Calculated properties

Sr3NiPtO6 (R-3c), (11-20) surface, slab: large | learned potential, on a structure that it relaxed and DFT didn't | S adsorption energy from a machine-learned potential (geometry optimized with that potential, not DFT) -0.11 eV